Compound	Symmetry	System	experiment	Theory	Remark	Result
Ir2CuO6	P42/mnm, No. 136	(100)-oriented surface, 4.5 Å film	-	HISS	-	mean density of states in a window of roughly ±0.2 eV centred on E_F 0.315 states/eV per atom
Y2NBi	P4/nmm, No. 129	(100)-oriented surface, 4.5 Å film	-	MACE-MPA-0 (machine-learned potential)	-	surface energy γ 0.81 J/m2
MgSc2Au2	P4/mbm, No. 127	(100)-oriented surface, 19.1 Å film	-	MS-B86bl	doubtful: it includes the strain energy of another functional's geometry	surface energy γ 1.48 J/m2
AgRh3Ni4Pt	Cm, No. 8	-	-	PET-OMat-S (machine-learned potential)	-	average volume per atom 13.3 Å3/atom
SrTiIr	P4/nmm, No. 129	(100)-oriented surface, 8.6 Å film	-	LDA	-	mean density of states in a window of roughly ±0.2 eV centred on E_F 1.106 states/eV per atom
Ti2SiAsTe2	P-4m2, No. 115	atomically thin sheet, 1 layer	-	r2SCAN+D3(BJ)	-	mean nearest-neighbour (NN) spacing 2.682 Å; separation of the outermost nuclei along the surface normal 6.587 Å; unit cell dimension a 3.580 Å
Ba5Bi3O	Fmmm	-	-	PBEsol	-	mean density of states in a window of roughly ±0.4 eV centred on E_F 0.194 states/eV per atom
Zr4ZnGa	P4/mcc, No. 124	neutral Zn_{Zr} center, 24-atom cell, from the pure elements	-	LDA	doubtful: it includes the strain energy of another functional's geometry	formation enthalpy 1.08 eV
ordered Cd0.75Hg0.25Te	P3m1, No. 156	(11-20)-oriented surface, 4.6 Å film	Cd0.75Hg0.25Te (alloy, F-43m): optical gap = 1.15 eV (film, electrodeposited as x = 0.72, annealed at 300 C with Hg loss, optical absorption)	HISS	-	calculated direct band gap 3.057 eV
AgInTe2	I-42d	Se substituting for Te, 1 in 16	-	vdW-DF	doubtful: it includes the strain energy of another functional's geometry	energy of substitution -0.27 eV
Fe6PtPdNi2	P4mm, No. 99	-	-	PBEsol	-	unit cell dimension a 2.649 Å; lattice constant c 17.08 Å
Ba2ZnGa4Si3	P-4m2, No. 115	neutral V_{Si} center (5-fold site), 30-atom cell, from the pure elements	-	r2SCAN	-	formation enthalpy 1.35 eV